Calculations on monoclinic bismuth(III) arsenate (P2_1/m) with r2SCAN+D4 yield an E_form of -1.5 eV per atom. When BiAsO4 (phase not stated) is measured, the formation enthalpy is -795.21 kJ/mol (298.15 K).
With r2SCAN+D4, we obtain for YTeCl (P21/m) an εs of 9.
With DFT-r2SCAN, we obtain for hexagonal PdSmP (P6_3/mmc) (remark: 4f moments left out) a net spin moment of 0.0 μB per atom.
Calculations on tetragonal Al3TiC (P4/mmm) with DFT-r2SCAN yield a crystal density of 3.33 g cm⁻³, an energy above the convex hull of competing phases of 217 meV per atom, a cohesive energy of 4.83 eV per atom and a DOS at the Fermi level of 0.36 per eV per atom.
With RPBE against the same mixture, we obtain for monoclinic ordered Rb0.5K0.5Sn2 (Cm) (compare: mixture) a RPBE energy relative to the mixture of competing phases of 44 meV per atom.
Calculations on monoclinic CsC2O2 (C2/m) with DFT-r2SCAN yield a crystal density of 3.33 g cm⁻³ and a cohesive energy of 5.43 eV per atom.
Calculations on hexagonal Ag3Pd2Sr (P6/mmm) (compare: mixture) with BEEF-vdW against the same mixture yield a BEEF-vdW energy relative to the mixture of competing phases of -8 meV per atom.
Calculations on rhombohedral TiBH (R-3m) with DFT-PBEsol yield an electrical resistivity due to phonon scattering at 300 K along the least resistive direction of 7.88 μΩ cm, a maximum-to-minimum directional resistivity ratio of 1.12, a phonon contribution to the electrical resistivity at 77 K (Ziman formula) of 0.39 μΩ cm, a phonon-limited temperature coefficient of resistivity α (300 K) of 0.51 % per K, an electron momentum relaxation time at 300 K (Drude model) of 46.4 fs and a ħω_p (PBEsol) of 3.59 eV.
Calculations on MgZnSbN3 (P21) with r2SCAN+rVV10 yield a V/N of 13 Å³/atom.
With DFT-HSE06, we obtain for monoclinic Rb6Te2O3F2 (Cm) a computed direct gap Eg^dir of 3.19 eV.
With DFT-r2SCAN, we obtain for tetragonal potassium uranate (I4/mmm) an εs of 12.
With r2SCAN+rVV10, we obtain for monoclinic CuAgO2 (C2/m) a net spin moment of 0.0 μB per atom.
Calculations on rhombohedral potassium dichloroargentate (R-3m) with DFT-r2SCAN yield an E_form of -1.4 eV per atom.
With r2SCAN+rVV10, we obtain for Cs2Pt2Bi2I (I4/mmm) an E_form of -0.7 eV per atom.
With r2SCAN+rVV10, we obtain for orthorhombic ZrNHCl2 (Pnma) a rigidity modulus of 27.9 GPa and an E of 68.5 GPa.
With DFT-r2SCAN, we obtain for PdInO2 (R-3m) a crystal density of 7.52 g cm⁻³, a cohesive energy of 4.20 eV per atom and a DOS at the Fermi level of 0.136 per eV per atom.
Calculations on ScSeBr (P21/m) with HSE06+D3 yield a computed Eg of 2.7 eV.
Calculations on trigonal CuMgLuAs2 (P3m1) with r2SCAN, on the structure from HSE06, of the electrons alone, at long wavelengths yield a refractive index n (r2SCAN) of 3.566 and an optical birefringence from the r2SCAN functional of 0.006.
With Pollmann-Büttner model on r2SCAN+rVV10, with the ions' screening, we obtain for orthorhombic NaKTe (Pnma) an Eb (direct exciton, electronic + ionic screening) of 0.0877 eV and a direct exciton radius including ionic screening of 12.7 Å.
With r2SCAN with independent particles and HSE06's gap, where absorption reaches 1 per μm, we obtain for cristobalite-type boron phosphate (gap: HSE06, wavelength: 589, thickness: 500) (remark: by direct transitions alone, 0.97 eV above the indirect gap) an E(α = 1 μm⁻¹) of 10.48 eV.
Calculations on cubic TaRb3O4 (P2_13) with r2SCAN+rVV10 yield a crystal density of 4.90 g cm⁻³, an energy above the convex hull of competing phases of 17 meV per atom and a cohesive energy of 5.21 eV per atom.
Calculations on Ba3VPt4 (I-43m) with DFT-r2SCAN yield an E_form of -0.5 eV per atom.
With DFT-r2SCAN, we obtain for orthorhombic ZrLi2S3 (Immm) a V/N of 18 Å³/atom.
Calculations on hexagonal SnLiN (P6_3mc) with r2SCAN+rVV10 yield a crystal density of 5.16 g cm⁻³, an energy above the convex hull of competing phases of 56 meV per atom and a cohesive energy of 3.58 eV per atom.